Computed values

Within TASK on r2SCAN geometries, 3C-SiC (F-43m) with Zn on 1.56% of the Si sites (7.6×10²⁰ cm⁻³) (periodic array of neutral dopants, at the undoped r2SCAN lattice, no spin-orbit coupling) (remark: not checked against measurements; the valence band edge is ill-defined) is found to have a computed mean energy of the lowest minority-spin impurity band in the gap above the valence band edge of 0.13 eV, a computed bottom of the lowest minority-spin impurity band in the gap, above the valence band edge of -0.07 eV, a computed E_top − E_VBM of the lowest minority-spin in-gap impurity band of 0.59 eV, an occupied fraction of the lowest minority-spin defect band inside the band gap of 92 %, a PDOS weight on Zn of the lowest minority-spin in-gap impurity state of 17 % and a projected weight on the zinc dopant's neighbours of the lowest minority-spin impurity band in the band gap of 40 %.
Within TASK on r2SCAN geometries, 3C-SiC (F-43m) containing 1.5×10²¹ cm⁻³ of substitutional Mg_Si (3.12% of the Si sublattice) (periodic array of neutral dopants, at the undoped r2SCAN lattice, no spin-orbit coupling) (remark: not checked against measurements; its carriers are neither clearly free nor bound; the valence band edge is ill-defined) is found to have a computed mean energy of the lowest minority-spin impurity band in the gap above the valence band edge of 0.08 eV, a computed bottom of the lowest minority-spin impurity band in the gap, above the valence band edge of -0.11 eV, a computed E_top − E_VBM of the lowest minority-spin in-gap impurity band of 0.58 eV, an occupied fraction of the lowest minority-spin defect band inside the band gap of 93 %, a PDOS weight on Mg of the lowest minority-spin in-gap impurity state of 5 % and a projected weight on the magnesium dopant's neighbours of the lowest minority-spin impurity band in the band gap of 47 %.